DFT results

formula & system & theory & remark & result \\
\hline
hydroxylated (-111) face of monoclinic-phase ZrO2 bearing 4.5 bridging OH groups per square nanometer & C atom (bonded to 2 O and C) of intact adsorbed acetic acid, 0.75 nm⁻² coverage & r2SCAN+rVV10 & at best metastable, as a reacted form is lower; a bond of the surface opens & shortest C–O bond length 1.24 Å; max. C-O bond distance 1.28 Å; C–C bond length 1.50 Å; height z (z = 0 at the top heavy atom of the adsorbate-free surface) 1.6 Å \\
monoclinic ZrO2 of space group P21/c doped with Y (6.25% of cation sites) and Ga (6.25% of cation sites), compensated by vacancies on 3.12% of O sites & relaxed lattice parameters and positions (zero stress), one Zr28Y2Ga2O62 SQS, no configurational averaging & r2SCAN+rVV10 & - & mean Born charge of yttrium 3.93 e; mean Born charge of zirconium 5.23 e; mean Born charge of gallium 3.50 e; mean Born charge of oxygen -2.60 e \\
gaseous Mo(OSiH2OSiH2OH)Cl4 & - & ωB97X-D3(BJ) & - & dipole moment μ 4.61 D \\
P42/nmc-phase ZrO2 with 12.5% V cation substitution compensated by vacancies on 3.12% of the cation sites & relaxed lattice parameters and positions (zero stress), one Zr27V4O64 SQS, no configurational averaging & HSE06 on r2SCAN+rVV10 geometries & the same calculation in r2SCAN+rVV10 missed its lab check; the tetragonal cell is distorted, and is tetragonal only on average & energy difference from the polar Pca2_1 phase, E − E(Pca2_1) -31.4 meV per formula unit \\